Calculated properties

When CaZrO3 (Pnma) is measured, the formation enthalpy is -1766.9 kJ/mol (298 K). According to GGA-PBEsol, the calcium zirconium oxide CaZrO3 in R-3c, rhombohedral has an E_form of -3.4 eV per atom.
At the r2SCAN+SOC level, Ag2CdSiS2Se2 in Fmm2, orthorhombic (remark: doubtful: it includes the strain energy of another functional's geometry) shows an E_form of -0.5 eV per atom.
At the HSE level, the zirconium tantalum carbide Zr3TaC4 in Cmmm, orthorhombic shows an E_form of -1.0 eV per atom.
According to HSE, ordered W0.5Mo0.5 in Fd-3m, cubic (remark: doubtful: it includes the strain energy of another functional's geometry) has an E_form of 0.0 eV per atom.
At the N12 level, CaAl2SiSn in P3m1, trigonal shows an E_form of -0.1 eV per atom.
According to rev-vdW-DF2, ZrNbIn intermetallic in I4mm, tetragonal (remark: doubtful: it includes the strain energy of another functional's geometry) has an E_form of 0.0 eV per atom.
According to r2SCAN+SOC, NbAg3 intermetallic in P4/nmm, tetragonal has an E_form of 0.2 eV per atom.
According to vdW-DF, ScTaMo4 intermetallic in F-43m, cubic (remark: doubtful: it includes the strain energy of another functional's geometry) has an E_form of 0.0 eV per atom.